Calculated properties

compound; system; functional; remark; result
hydroxylated anatase TiO2(001), with 4.7 terminal OH per nm²; reaction O-H* + Ta(NMe2)5 → O-Ta(NMe2)4* + HNMe2 (first ligand exchange), 1.28 nm² cell; RPBE//r²SCAN+rVV10; not checked against measurements; "E(separated products) − E(separated reactants) -0.04 eV; reaction energy at the most stable site found, from separated reactants to separated products -0.40 eV; energy of reaction from isolated reactants to adsorbed products, before any product desorbs 0.43 eV; energy required to desorb the gaseous product -0.47 eV"
elementary step Al(Me-amd)(C2H5)2* → Al(C2H5)2* + Me-amd* on the Al/Ru-terminated RuAl (110) facet; Me-amd: N,N'-dimethylacetamidinate; RPBE//rev-vdW-DF2; this method puts whole depositions too far uphill; energy of reaction with all species adsorbed separately -0.58 eV
HCOOH* → HCOO* + H* on Rh(211) at a MeCp precoverage of 1.7 nm⁻²; simulation cell of 1.78 nm² in the surface plane; r²SCAN+rVV10//rev-vdW-DF2; "not checked against measurements; the layer has a lower arrangement that the search missed; the slab's lower magnetic state isn't used"; energy of reaction with all species adsorbed separately -1.13 eV
H/Si0.5Ge0.5(100)-(2×1) at a coverage of one H on each dimer atom; "etch step (*Ge)(*Si)GeH2 + H(g) → (*Si)GeH3 + *Ge• (H• breaking the Ge-Ge back bond; once the site has reacted with 1 H2), at a site with one Ge that starts bonded to H at 1.53, H at 1.54, Si at 2.39 and Ge at 2.43 Å, whose 2.43 Å bond breaks, 1.22 nm² cell"; HSE06-D3(BJ)//r²SCAN+rVV10; "not checked against measurements; one random arrangement of the alloy"; E_rxn (product minus isolated reactants) -0.94 eV
Mo(PF3)6* dissociation into Mo(PF3)5* and PF3* on N-precovered Mo(110) (4.6 N/nm²); simulation cell of 1.75 nm² in the surface plane; rev-vdW-DF2; "this method puts whole depositions too far uphill; the layer rearranges into a higher form than its reference, and a lower one may exist; an adsorbed state may be short-lived; the search may have missed a lower arrangement of the layer"; energy of reaction with all species adsorbed separately -2.07 eV
the reaction SiCH3* + H* → CH4* + Si* on Co/Si-terminated CoSi2(110); -; r²SCAN+rVV10//rev-vdW-DF2; not checked against measurements; energy of reaction with all species adsorbed separately 0.87 eV
LiF(100) facet; ligand transfer F* + B(NMe2)3 → NMe2* + BF(NMe2)2, which hands NMe2 to a top Li atom (originally bonded to 5 F), lateral cell area of 1.18 nm²; RPBE//r²SCAN+rVV10; "not checked against measurements; a surface atom is also pulled from its site"; energy of reaction from the isolated reactants to the adsorbed products, without desorption 3.06 eV
reaction SiH3CH3* → CH3* + SiH3* on Si-terminated IrSi(011) (axes b < a < c) precovered with 2.5 CH2CHCH2 per nm²; simulation cell of 1.57 nm² in the surface plane; RPBE//rev-vdW-DF2; "not checked against measurements; the layer rearranges into a higher form than its reference, and a lower one may exist"; energy of reaction with all species adsorbed separately -0.60 eV
C2H6* → 2 CH3* on Si-terminated Mo5Si3(110); -; RPBE//rev-vdW-DF2; not checked against measurements; energy of reaction with all species adsorbed separately 0.22 eV
amorphous Si2N2O surface with 1.7 NH2/nm², 3.4 OH/nm² and 3.4 NH/nm²; etch step (*NH)2(*O)Si(OH) + H2O(g) + H2O(g) → (*NH)(*O)Si(OH)2 + *NH2 + H2O(g) (H2O breaking the Si-N back bond, with a second H2O as the proton's relay), cleavage of the 1.73 Å bond of the Si initially coordinated by O at 1.62 and 1.66 Å and N at 1.70 and 1.73 Å, cell area 1.18 nm²; rev-vdW-DF2//r²SCAN+rVV10; "not checked against measurements; its edge-sharing tetrahedra may be unusually reactive; one patch of a glass that a learned potential made; one site of one small amorphous model; the surface is metastable, as it has a lower form"; "net energy change from isolated reactants to isolated products -0.75 eV; ΔE_rxn from isolated reactants to adsorbed products (before desorption) -1.36 eV; E_des of the gaseous product 0.61 eV"
dissociation of adsorbed AlHBr2 into AlBr2* and H* on Al-terminated ZrAl3(110) (D0₂₃ structure); -; r²SCAN+rVV10//rev-vdW-DF2; this method puts whole depositions too far uphill; energy of reaction with all species adsorbed separately 0.20 eV
surface reaction Al(CH3)3I* → Al(CH3)3* + I* over η2-CuAl(001) (Al/Cu termination, b < c < a setting); -; RPBE//rev-vdW-DF2; this method puts whole depositions too far uphill; energy of reaction with all species adsorbed separately -0.25 eV